First-principles data

| formula | symmetry | experiment | functional | remark | result |
|---|---|---|---|---|---|
| GaZn$_{2}$SbN$_{4}$ | I$\bar{4}$ | - | HSE | - | calculated min. direct gap 1.85 eV |
| OsAsTe | P2$_{1}$ | - | HSE | - | calculated min. direct gap 1.95 eV |
| Na$_{2}$GeN$_{2}$ | I$\bar{4}$2d | - | HSE | - | calculated min. direct gap 3.10 eV; density 3.89 g/cm³; E$_{compound}$ − E$_{competing}$ phases 57 meV per atom |
| Ni$_{2}$Ag$_{3}$F$_{7}$ | Cm | - | r2SCAN+U | - | calculated min. direct gap 1.94 eV |
| RuScCa$_{2}$O$_{6}$ | P2$_{1}$/c | - | r²SCAN | - | calculated min. direct gap 1.21 eV |
| BaBO$_{2}$Cl | P2$_{1}$ | - | HSE | - | calculated min. direct gap 7.09 eV |
| thallium monofluoride | Pbcm | density = 8.23 g/cm³ (277 K) | HSE | - | calculated min. direct gap 4.49 eV; density 7.34 g/cm³; E$_{compound}$ − E$_{competing}$ phases -176 meV per atom |
| GaNaS$_{2}$ | I$\bar{4}$2d | - | HSE | - | calculated min. direct gap 3.81 eV |
| PtNiPr$_{2}$O$_{6}$ | P2$_{1}$/c | - | r²SCAN | 4f levels left out | calculated min. direct gap 1.99 eV |
| Ba$_{2}$CaB$_{2}$O$_{6}$ | C2/m | - | HSE | - | calculated min. direct gap 6.37 eV |
| PbTcI2Cl4 | P-1 | - | r2SCAN+rVV10 | - | calculated min. direct gap 0.65 eV |
| BaCdTiS4 | I-4 | - | GGA-PBE | - | calculated min. direct gap 1.35 eV |
| YCuZnAs2 | P3m1 | - | HSE | - | calculated min. direct gap 1.17 eV |
| Rb$_{4}$SiS$_{4}$ | P$\bar{4}$2$_{1}$c | - | GGA-PBE | - | calculated min. direct gap 2.56 eV |
| Pt2In2O7 | Fd-3m | - | r²SCAN | - | calculated min. direct gap 2.74 eV |
| Be$_{3}$AsP | I2$_{1}$2$_{1}$2$_{1}$ | - | r²SCAN | - | calculated min. direct gap 1.05 eV |